First-principles data

Calculations on orthorhombic Ti₃N₂ (Pnma) with r²SCAN yield an energy width of the hyperbolic regime of 0.00 eV, a C* of 2, a lightness index L* of 80, a color coordinate a* of -1, a CIE b* of 2 and a minimum principal-axis plasma energy ħω_p,min of 2.19 eV.

Calculations on tetragonal V₂C (P4₂/mnm) with r²SCAN yield an energy width of the hyperbolic regime of 0.00 eV, a C* of 3, a lightness index L* of 78, a color coordinate a* of -2, a CIE b* of 2 and a minimum principal-axis plasma energy ħω_p,min of 3.93 eV.